DFT results

When an In atom (neighbours O at 2.12, 2.15, 2.19 and 2.21 Å; H at 1.80 Å; nearest metal Ga at 3.31 Å; 1.8 Å from the defect) at an O vacancy holding one H (charge +1; as H on metal; the missing O was bonded to 1 In and 2 Ga; nearest metals In at 2.0 Å, Ga at 2.7 Å, Ga at 2.9 Å, Zn at 3.2 Å and Zn at 3.3 Å) in underdense amorphous InGaZnO4 of density 4.75 g/cm³ is calculated with LAK ΔSCF on r2SCAN geometries (remark: not checked against measurements; a learned potential made the glass; includes a lasting rearrangement of the glass; without the cell's charged background, about 0.2 eV higher per unit of positive charge), the In 3d BE shift vs. mean In BE of the defect-free film is 0.07 eV.